Q: What does SevenNet-0 (machine-learned potential) give for HfSiC2 [#186]?
A: The V/N is 12.8 Å3/atom.

Task: estimate the PBE+D3(BJ) result for InGaSSe [#187].
Answer: V/N 25.3 Å3/atom

Q: What does MACE-MPA-0 (machine-learned potential) give for GaScSi2O7 [#5]?
A: The Hill-averaged shear modulus GH is 67.88 GPa, the Young's modulus (Voigt–Reuss–Hill average) is 177.3 GPa, the ν (Hill average) is 0.306, the polycrystalline longitudinal elastic wave velocity vl is 7.985 km/s, the transverse wave speed cT in a polycrystalline solid is 4.221 km/s and the Debye temperature (elastic) is 627.7 K.

Task: estimate the r2SCAN result for PdNiSi2 [#31].
Answer: V/N 13.4 Å3/atom

Task: estimate the PET-MAD-S 1.6 (machine-learned potential) result for Hf2SeSF4 [#123].
Answer: V/N 21.3 Å3/atom

Q: What does PBE give for beta-GaAlO3 [#12]?
A: The V/N is 10.4 Å3/atom.

Q: What does PBE+U give for Ba3YNiO6 [R-3c]?
A: The largest single-site spin moment (m_max) is 1.550 μB.

Task: estimate the PBEsol result for Sc3InAl3N7 [#107].
Answer: V/N 10.3 Å3/atom

Task: estimate the LDA result for KRbCr2O3 [#166] (at 3 GPa).
Answer: electronic DOS in a window of about ±0.2 eV centered on the Fermi energy 0.797 states/eV per atom, spin polarization near the Fermi level 52.17 % and largest single-site spin moment (m_max) 3.188 μB

Task: estimate the PBEsol result for hexagonal diamond Si [#194] (+2.4% uniaxial strain along [1-100]).
Answer: lowest optical phonon frequency at Γ (imaginary shown as negative) 92.42 cm-1

Q: What does PBE+D3(BJ) give for LiScS2 [#156]?
A: The lattice parameter along the a axis is 3.927 angstrom, the c-axis lattice parameter is 18.27 angstrom, the density ρ is 2.369 g/cc, the average nearest-neighbor distance ⟨dNN⟩ is 2.392 angstrom, the minimum first-shell distance around Sc is 2.307 angstrom and the maximum distance from Sc to its first-shell neighbors is 2.779 angstrom.

Q: What does PET-OMat-S (machine-learned potential) give for Ni2CuIn [Amm2] (remark: without LO-TO splitting)?
A: The top zone-centre optical mode is 245 cm-1.

Task: estimate the WC result for Ba2RuSnO6 [#12] (on the lattice of Sr2RuSnO6).
Answer: calculated electronic band gap 0.00 eV

Q: What does PET-OMAD-S+D3(BJ) (machine-learned potential) give for As4P3Cl3 [Pc]?
A: The Hill-averaged shear modulus GH is 8.49 GPa, the Young's modulus (Voigt–Reuss–Hill average) is 18.70 GPa and the ν (Hill average) is 0.102.

Task: estimate the PBE result for ordered W0.75Mo0.25Fe2 [#156] (remark: doubtful).
Answer: V/N 12.2 Å3/atom

Q: What does LDA give for Cr4TiVC4 [#12] (remark: doubtful: it includes the strain energy of another functional's geometry)?
A: The formation enthalpy is -0.28 eV per atom.

Q: What does PW91 give for PbSi2C3 [P3m1]?
A: The bulk elastic modulus is 148 GPa.

Q: What does PBEsol give for Mg2Zn3O5 [R3m] (-3% uniaxial strain along [0001])?
A: The electron effective mass m* is 0.21 m0.

Task: estimate the LDA result for AsF5 [I4/m].
Answer: calculated direct band gap 4.386 eV

Q: What does PBEsol0 give for ordered Sn0.375Ge0.625 [#6] (remark: doubtful: the step to a band edge, which was taken from another method's bands, may not hold here)?
A: The calculated electronic band gap is 0.56 eV.

Task: estimate the PET-OMat-S (machine-learned potential) result for B2NSb [#160].
Answer: V/N 12.1 Å3/atom

Task: estimate the WC result for IrAgCuIn [Pmmm] (-1.5% biaxial strain in the (001) plane).
Answer: electronic DOS in a window of about ±0.2 eV centered on the Fermi energy 0.265 states/eV per atom and Fermi velocity averaged over the Fermi surface 6.817 10⁵ m/s

Task: estimate the PBE result for TmNi4C4 [P42/n].
Answer: formation enthalpy 0.11 eV per atom

Q: What does PBE give for Sr2TiNbO6 [#225]?
A: The calculated electronic band gap is 0.00 eV.

Task: estimate the PET-OMat-S (machine-learned potential) result for Li12TeMoN8 [P-4m2].
Answer: elastic stiffness coefficient c44 65.44 GPa, ν (Hill average) 0.161, polycrystalline longitudinal elastic wave velocity vl 7.374 km/s, transverse wave speed cT in a polycrystalline solid 4.687 km/s and Debye temperature (elastic) 708.7 K

Task: estimate the r2SCAN result for CsTiCl3 [#194] (-1.5% biaxial strain in the (0001) plane) (remark: doubtful).
Answer: largest single-site spin moment (m_max) 1.490 μB

Task: estimate the PBEsol result for BTaC2 [#186].
Answer: formation enthalpy 0.54 eV per atom

Q: What does r2SCAN give for NbMoN2 [#187] (+2.25% shear strain between [0001] and [1-100])?
A: The average nearest-neighbor distance ⟨dNN⟩ is 2.179 angstrom, the minimum first-shell distance around Nb is 2.198 angstrom and the maximum distance from Nb to its first-shell neighbors is 2.249 angstrom.

Task: estimate the PET-MAD-S 1.6 (machine-learned potential) result for ordered Nb0.5Ta0.5N [#25].
Answer: V/N 10.8 Å3/atom

Q: What does BLYP give for ordered CsBr0.5I0.5 [#123]?
A: The lowest optical phonon frequency at Γ (imaginary shown as negative) is 20.99 cm-1.

Q: What does rev-vdW-DF2 give for a sheet of BiSbSe3 (+4% biaxial strain in its plane) (remark: doubtful)?
A: The IP is 6.17 eV.

Q: What does rev-vdW-DF2 give for Cu2OBr2 [#47]?
A: The electronic DOS in a window of about ±0.2 eV centered on the Fermi energy is 1.147 states/eV per atom, the spin polarization near the Fermi level is -43.84 % and the largest single-site spin moment (m_max) is 0.295 μB.